DFT results

Calculations on ScNaP2S6 in Fdd2 with HSE06 yield a calculated smallest direct band-gap energy Eg,dir of 3.81 eV.
Calculations on AlB2-type lutetium diboride (spin polarization neglected) with r²SCAN yield a calculated band gap of 0.0 eV.
Calculations on CeMn2Ge2N in P4/mmm with r²SCAN yield a max. atomic moment of 3.06 μ_B, a saturation magnetization of 0.94 T, an unsigned degree of spin polarisation at EF of 2 % and a FM stabilisation energy against the most favourable competing order of 12 meV per magnetic atom.
Calculations on WBO3 in R-3c with r²SCAN yield a heat of formation of -1.9 eV/atom.
Calculations on Ba4Mn3O9 in Imm2 with r²SCAN yield a ρ_calc of 6.03 g cm⁻³, an E_hull (compound itself excluded from the hull) of 31 meV per atom and a cohesive energy (E_coh) of 5.32 eV/atom.
Calculations on ordered YBr0.5Cl2.5 in P2_1/m with r2SCAN+rVV10 yield a heat of formation of -2.6 eV/atom.
With r2SCAN+rVV10, we obtain for SnBr2 (tin(II) bromide) in C222_1 a ρ_calc of 4.58 g cm⁻³, an E_hull (compound itself excluded from the hull) of 47 meV per atom and a cohesive energy (E_coh) of 2.93 eV/atom. Measurements on SnBr2 (Pnma) find a density of 4.923 g/cm³ and a cohesive energy of 2.71 eV per atom (heats of formation).
Calculations on YCo2Ga3 in P6/mmm (no spin) with r²SCAN yield an atomic volume of 15 Å3/atom.